amorphous Si$_{3}$N$_{4}$ with NH$_{2}$ and NH surface densities of 4.3 and 4.3 nm⁻², etch step (*N)SiF3 + HF(g) + NH3(g) → *NH + NH3(g) + SiF4(g) (HF breaking the last Si-N back bond, with NH3 as the proton's relay; once the site has reacted with 2 HF), Si site with initial Si-F bond lengths of 1.58, 1.58 and 1.58 Å and Si-N of 1.67 Å, cleavage of the 1.67 Å bond, 1.16 nm² surface cell by r²SCAN+rVV10 (remark: not checked against measurements; one patch of a glass that a learned potential made; one site of one small amorphous model; the surface is metastable, as it has a lower form) -> total adsorption energy of the two co-adsorbed reactants (negative for exothermic adsorption) -1.42 eV
nitrogen substituting for oxygen in amorphous gallium zinc oxide with Ga:Zn = 1:1, site-averaged by DD-PBE0 (remark: a learned potential made the glass; not checked against measurements, and a related check on crystals missed; a single hole may be bound too weakly) -> donor ionization energy (0/+) 2.18 eV, trap depth E$_{c}$ − E$_{t}$ (-/0) 1.74 eV, trap level E$_{t}$ − E$_{v}$ (0/+) 2.03 eV, acceptor ionization energy (-/0) 2.47 eV
amorphous Ga-Zn-O with Ga:Zn = 1:2, Zn atom (bonded to 4 O and 1 H; to 4 O without the defect; 1.97 Å from the defect) at interstitial H (charge -1; as H on metal; nearest metals Zn at 1.6 Å, Zn at 1.7 Å, Zn at 2.0 Å, Zn at 2.7 Å and Zn at 3.4 Å) by HSE06 on r²SCAN geometries (remark: such values missed their lab check; a learned potential made the glass; usually not the lowest form at this charge) -> ⁶⁷Zn quadrupolar coupling constant C_Q 20.4 MHz
Ge–O bond cleavage in Ge(OGeH$_{3}$)(OH)$_{2}$-OGeH$_{3}$ (a cluster model of GeO$_{2}$) by H$_{3}$PO$_{4}$ in aqueous solution, 3 additional explicit H₂O, etchant at 1 mol L⁻¹, associative reaction path by r²SCAN-D4/SMD//B3LYP-D4 (remark: this method missed its lab check) -> effective activation Gibbs energy at 25 °C (maximum rise above the lowest preceding minimum, reactants included) 27.3 kJ/mol, log₁₀(k$_{TST}$/s⁻¹) per bond (25 °C, [etchant] = 1 M) 8.0
anatase TiO$_{2}$ co-doped with 1 Be and 2 Sb on Ti sites per 16 formula units, most stable of the configurations tested, unstressed, P1 space group, axes in the ideal anatase setting with a ≤ b by DFT-LDA (remark: the same calculation in PBEsol on the r2SCAN+rVV10 structure missed its lab check) -> ion-clamped dielectric constant in the a direction 6.05, b-axis optical permittivity 6.00, high-frequency dielectric constant along c 5.72
amorphous sp² network of BN, reaction B-N + H2 → B-H + H-N of one molecule with one B-N bond, attack at B 3-fold coordinated by N, leaving N 3-fold coordinated by B at 105° and 135° to the reacting bond, one 1.51 Å bond chosen for low TS and product energies by transition-state theory on r²SCAN+rVV10 (remark: not checked against measurements; the glass is a bond-switching model; no tunnelling or back reaction) -> log₁₀ A (pre-exponential factor A in s⁻¹, with zero-point correction, 900 °C) 12.0
α-Al$_{2}$O$_{3}$ in R$\bar{3}$c, rhombohedral, Ga–C defect pair ($\mathrm{Ga_{Al}}$–$\mathrm{C_{Al}}$), charge +2, spin 1/2, about C1 symmetry, nucleus: Ga with 5 O at 1.81 to 2.12 Å, part of the defect, 4.26 Å from the atom with the most spin by r²SCAN on HSE06 geometries -> ⁶⁹Ga quadrupole coupling constant 30.7 MHz, net spin within the atom's Voronoi cell 0.000 electrons
MFM capacitor at V = 0 (film: Pca21 Hf$_{0.5}$Zr$_{0.5}$O$_{2}$ (001), both electrodes: NbN (111) with Nb termination), 8 cation planes thick, ordered alloy, rock-salt NbN strained to fit the film, abrupt single-domain model, polarization counted from cubic fluorite, polarized from bottom to top, with one O moved from the film's outermost layer into the electrode at the bottom interface, one per 79 Å², neutral cell, planes counted from the interface that the polarization points away from by r²SCAN+rVV10 (remark: not checked against measurements; an electrode reconstructed; the defect may be spread over several sites) -> layer-projected DOS at the Fermi energy, cation layer 7 0.048 per eV per cation, layer-projected DOS at the Fermi energy, cation layer 8 0.16 per eV per cation
HfZrO4 in P-1, interstitial Au, an ordered alloy by r²SCAN with HSE06 band edges (remark: a lower state may be missing; the carriers may be the host's own; an unsure finite-size correction; such peaks were too low in GaN) -> emission peak energy for radiative electron capture in charge state +3 2.02 eV
bare anatase TiO2(101), reaction SiH2Cl2 → SiH2Cl* + Cl* (dissociative adsorption), 1.16 nm² cell by HSE06-D3(BJ)//r²SCAN+rVV10 (remark: not checked against measurements) -> pre-reaction adsorption energy (negative = energetically favorable) -0.85 eV, reaction energy from the separated reactants to the product, at the best site found -1.69 eV
amorphous In-Zn-O with In:Zn = 1:3, Zn atom (bonded to 4 O; 2.12 Å from the defect) at an O vacancy (charge 0; the missing O was bonded to 4 Zn; nearest metals Zn at 1.6 Å, Zn at 1.8 Å, Zn at 1.9 Å, Zn at 2.1 Å and Zn at 3.5 Å) by DFT (r2SCAN) (remark: such values missed their lab check; a learned potential made the glass) -> ⁶⁷Zn quadrupolar coupling constant C_Q 19.4 MHz, asymmetry parameter of the nuclear quadrupole interaction 0.62
solid Nd(ptac)3(bipy), P$\bar{1}$ phase, molecular solid, 2 formula units in each primitive cell by r²SCAN-D4//rev-vdW-DF2 (remark: the same calculation in rev-vdW-DF2 missed its lab check on differences between like compounds) -> static sublimation energy without vibrational contributions 196.6 kJ/mol, sublimation enthalpy at 298 K, estimated as the static lattice energy magnitude minus 2RT 191.6 kJ/mol, D4 contribution to ΔE$_{sub}$ (static) 117.3 kJ/mol